First-principles data

LuZrZn₆ (P6̄m2) was studied in r²SCAN, where its density equals 8.259 g/cm³, its mean distance to the nearest neighbour equals 2.728 Å, its lattice constant a equals 5.935 Å, its lattice constant c equals 4.340 Å and its mean distance from the Lu site to its 12 nearest neighbours equals 2.910 Å.
stannite BeCu₂SnSe₄ was studied in r²SCAN (remark: doubtful), where its mean lattice thermal conductivity at 300 K equals 6.828 W/(m K), its lattice thermal conductivity across the c axis at 300 K equals 7.215 W/(m K) and its mean lattice thermal conductivity at 300 K with a single isotope of each element equals 6.944 W/(m K).
HfAgGa (P6̄m2) was studied in GGA-PBEsol, where its resistivity times mean free path, ρλ (mean over directions) equals 12.83 10⁻¹⁶ Ω m², its resistivity times mean free path, ρλ (in the basal plane) equals 18.07 10⁻¹⁶ Ω m², its resistivity times mean free path, ρλ (along c) equals 8.123 10⁻¹⁶ Ω m², its Poisson's ratio (Hill average) equals 0.287, its longitudinal speed of sound in a polycrystal equals 4.398 km/s and its transverse speed of sound in a polycrystal equals 2.405 km/s.
InGa2Al2P5 (I-4m2) (on the lattice of InGa2Al2As5) was studied in M08-SO, where its computed smallest direct gap equals 3.594 eV.
Cd₂SSe (P3m1) was studied in GGA-PBEsol, where its energy of formation equals -0.59 eV/atom.
PtCu (Pm3̄m) was studied in DFT-LDA, where its density of states within about 0.2 eV of the Fermi level equals 1.226 states/eV per atom and its mean Fermi velocity equals 3.062 10⁵ m/s.
TiAg₂In (P2/m) was studied in GGA-PBEsol, where its density equals 8.815 g/cm³, its mean distance to the nearest neighbour equals 2.776 Å, its lattice constant a equals 2.832 Å, its lattice constant b equals 4.709 Å, its lattice constant c equals 5.363 Å and its β of the conventional cell equals 94.68 °.
Within r²SCAN, Tl₂Ga₂AlAs₅ (R3m) (remark: without LO-TO splitting) is found to have a top optical phonon of 356 cm-1.
InAlGa2TeSe3 (Cm) (+1.6% biaxial strain in the (100) plane) was studied in PET-MAD-S 1.6+D3(BJ) (machine-learned potential), where its energy relative to the unstrained cell equals 3.929 meV/atom and its mean in-plane stress, positive in tension equals 1.418 GPa.
Within r²SCAN+D3(BJ), Ba2SeH2 (I4/mmm) (+0.5% biaxial strain in the (100) plane) is found to have a volume of 24.1 Å³/atom.
Tl₂BaPtO₄ (I4̄m2) was studied in HSE03, where its volume equals 17.9 Å³/atom.
VCoSi (P6̄2m) was studied in SCAN, where its net moment equals 0.41 μB/atom.
LiBa₂CuBi₂ (P6̄m2) was studied in DFT-LDA (remark: doubtful: it includes the strain energy of another functional's geometry), where its energy of formation equals -0.71 eV/atom.
Within HSE, SrCaLi₂HfSe₅ (Cm) is found to have an energy of formation of -1.74 eV/atom.
Within MN15-L, VSeBr (P2₁/m) (under 4 GPa) is found to have a computed band gap of 0.33 eV.
LaAuAl (Imm2) (in the LaZnAl lattice) was studied in optB88-vdW, where its computed band gap equals 0.00 eV.
Within GGA-PBEsol, Ti₈Fe₂ZnCd (I4/mmm) (+1.5% uniaxial deformation along [001]) is found to have a density of states within about 0.4 eV of the Fermi level of 0.818 states/eV per atom, an energy relative to the unstrained cell of 1.129 meV/atom and a uniaxial stress, positive in tension of 1.463 GPa.
Within DFT-LDA, SrIr₅ (P6/mmm) is found to have a density of states within about 0.2 eV of the Fermi level of 1.372 states/eV per atom.
KRbAuBr₃Cl (Pm) was studied in HISS, where its density of states within about 0.4 eV of the Fermi level equals 0.306 states/eV per atom, its highest zone-centre vibration of the computed cell equals 243.3 cm⁻¹ and its energy of mixing from Rb2AuBr3Cl and K2AuBr3Cl in the Amm2 structure equals 0.304 meV/atom.
Within WC, YCo₂Ge₂ (I4/mmm) ((001) in-plane biaxial strain of -3%) is found to have a density of states within about 0.2 eV of the Fermi level of 0.469 states/eV per atom.
selenium dioxide (Ama2) was studied in RPA@r²SCAN (remark: doubtful: it includes the strain energy of another functional's geometry), where its energy of formation equals -0.74 eV/atom. When SeO2 (tetragonal, P42/mbc) is measured, the formation enthalpy is -225.4 kJ/mol (298.15 K).
Au₂Al (I4/mcm) was studied in WC, where its computed band gap equals 0.00 eV. In experiments on Au2Al (phase not stated), the band gap is 0 eV (metallic, no gap).
Cs₂Na₂HgP₂ (R3̄m) was studied in GGA-PBEsol (remark: without LO-TO splitting), where its top optical phonon equals 338 cm-1.
Within HSE, LaFeCoP₂ (I4̄m2) is found to have an energy of formation of -0.74 eV/atom.
Li₂PbSe₃ (Imm2) was studied in HSE, where its lowest optical phonon at the zone centre (negative if imaginary) equals 48.23 cm⁻¹.
Within HISS, TaNbSi₄ (Cm) is found to have a computed band gap of 0.00 eV.
2H-tin disulfide (P3̄m1) ((101̄0) in-plane biaxial strain of -0.8%) was studied in r²SCAN+D3(BJ), where its volume equals 22.7 Å³/atom.
Within BEEF-vdW, Ca₂PtH₄ (I4/mmm) is found to have a lowest optical phonon at the zone centre (negative if imaginary) of 106.5 cm⁻¹.
Pb3Bi2Te6 (R-3m) was studied in rVV10, where its lowest optical phonon at the zone centre (negative if imaginary) equals 20.99 cm⁻¹.
Within r²SCAN, KTaN2 (I-42d) (remark: without LO-TO splitting) is found to have a top optical phonon of 1041 cm-1.
Within HSE, CsKGe₂F₆ (Pm) is found to have a lattice constant a of 5.026 Å, a lattice constant b of 5.948 Å, a lattice constant c of 7.630 Å, a density of 3.265 g/cm³, a mean distance to the nearest neighbour of 2.051 Å and a β of the conventional cell of 105.9 °.
smithsonite (zinc carbonate) (R3̄c) ((112̄0) in-plane biaxial strain of -2%) was studied in r²SCAN, where its energy relative to the unstrained cell equals 5.526 meV/atom and its mean in-plane stress, positive in tension equals -4.891 GPa.